According to transition-state theory on rev-vdW-DF2//r²SCAN+rVV10, tricarbonyl(trimethylenemethane)ruthenium adsorbed on a full inhibitor layer of aniline (bound by aniline → C6H6N* + ½ H2; 3.9 per nm²) on (2×1)-O/Mo(110) with 1/2 ML of O at 3-fold sites (cell footprint 1.82 nm², gas pressure set to 10 Pa) (remark: not checked against measurements; with estimated vibrations) has a log10 of the equilibrium fractional coverage by the intact molecule, ignoring reactions (250 °C) of -10.9. At the transition-state theory on optB88-vdW//r²SCAN+rVV10 level, Mo(CO)6 adsorbed on a full inhibitor layer of aniline (bound by aniline → C6H6N* + ½ H2; 2.7 per nm²), less one molecule per cell, on W(110) (clean surface) (cell footprint 1.48 nm², gas pressure set to 10 Pa) (remark: not checked against measurements; with estimated vibrations) shows a log10 of the equilibrium fractional coverage by the intact molecule, ignoring reactions (250 °C) of -8.7.